Calculated properties

Task: estimate the SevenNet-l3i5 (machine-learned potential) result for Co2Pd3 (No. 166) (remark: without LO-TO splitting).
Answer: highest Γ-point phonon frequency 287 cm-1

Q: What does rVV10+U give for Hf_Ni in ilmenite-type nickel(II) titanate (1 in every 8 substituted) (remark: not the ground state)?
A: The net μ_spin per cell is 12 μB and the largest local spin magnetic moment μ_spin is 1.797 μB.

Q: What does DFT-r2SCAN give for a (101)-oriented surface of SrRuGa (No. 129) (7.5 Å thin film)?
A: The work function φ is 3.7 eV.

Task: estimate the DFT (LDA) result for the (11-20) surface of Hf2C (R-3m) (8.1 Å film) (remark: doubtful: it includes the strain energy of another functional's geometry).
Answer: surface energy 3.1 J/m2

Q: What does vdW-DF2 give for a (010)-oriented surface of La2PdCu (No. 38) (3.9 Å thin film) (remark: doubtful: it includes the strain energy of another functional's geometry)?
A: The surface energy is 0.8 J/m2.

Task: estimate the DFT-HSE06 result for S_N (site 2 of 2) in β-ditantalum nitride (1 in every 9 substituted) (remark: doubtful: it includes the strain energy of another functional's geometry).
Answer: energy of substitution 3.1 eV

Task: estimate the DFT-PBEsol result for ordered Rb0.5Li0.5HBrCl (No. 5).
Answer: calculated bandgap 4.7 eV

Task: estimate the rev-vdW-DF2 result for As substituting for Se (site 1 of 5) in Pt4SSe5Te2 (P3m1) (1 in 15) (remark: doubtful: it includes the strain energy of another functional's geometry).
Answer: energy of substitution 0.1 eV

Q: What does DFT-PBEsol give for the (11-20) surface of Sc3C (R-3m) (6.5 Å film)?
A: The surface energy is 1.6 J/m2.

Task: estimate the PET-OMat-S (machine-learned potential) result for Zr3Ni4Si2 (P-62m).
Answer: lowest ω_opt(Γ) (< 0 if imaginary) 114.5 cm-1

Q: What does DFT (LDA) give for a (110)-oriented surface of MgSc2Ni (No. 123) (4.5 Å thin film)?
A: The electronic density of states near the Fermi level (within about 0.2 eV) is 1.007 states/eV per atom.

Q: What does DFT-HSE06 give for Ta3Nb4CN6 (No. 156)?
A: The formation enthalpy is -1.2 eV/atom.